Computed values

compound, space group, case, method, minimum P–P nearest-neighbor distance [Å], minimum interatomic distance r_min for P-W pairs [Å], minimum W–W nearest-neighbor distance [Å]
wolfram, "Im-3m, cubic", "random distribution of P on the W sublattice, 6.0 per 100 lattice sites", PBEsol, 3.04, 2.47, 2.65